Computed values

- hexagonal Sn₃V₂Ti₃ (P6₃/mcm, no. 193): r²SCAN root-mean-square band velocity at E_F 1.95 10⁵ m/s, Drude plasma frequency for E ∥ a 1.19 eV, plasma frequency ω_p along b 1.19 eV, ω_p (E ∥ c) 2.28 eV
- orthorhombic Cu₃AsS₂ (Imm2, no. 44): r²SCAN root-mean-square band velocity at E_F 3.90 10⁵ m/s, Drude plasma frequency for E ∥ a 4.88 eV, plasma frequency ω_p along b 3.36 eV, ω_p (E ∥ c) 3.54 eV